crystal, symmetry, system, functional, result
rocksalt vanadium monohydride, Fm3̄m, -, GGA-PBEsol, density of states N(E) averaged over approximately EF ± 0.2 eV 0.784 states/eV per atom; ⟨vF⟩ 3.080 10⁵ m/s
AuAlNCl, R3m, -, PBE+D3(BJ), density of states N(E) averaged over approximately EF ± 0.2 eV 0.524 states/eV per atom; ⟨vF⟩ 2.066 10⁵ m/s
Ge2Ga2Se5, P-3m1, -, LDA, density of states N(E) averaged over approximately EF ± 0.2 eV 0.215 states/eV per atom
TaRuCo₂, P4/mmm, applied [110]–[001] shear of +5.4%, GGA-PBE, density of states N(E) averaged over approximately EF ± 0.2 eV 1.080 states/eV per atom; ⟨vF⟩ 3.104 10⁵ m/s; elastic strain energy 20.19 meV atom⁻¹; shear stress component 9.254 GPa